Computed values

According to vdW-DF2, neutral V_{Cu} in trigonal Ti2Ni3Cu in P-3m1, No. 164 (simulation box of 36 atoms) has a density of states within about 0.4 eV of the Fermi energy of 0.906 states/eV per atom.

According to r2SCAN, a neutral Pd vacancy in SrMgPd2Ga in I-4m2 (25-atom cell) has a density of states within about 0.4 eV of the Fermi energy of 0.453 states/eV per atom.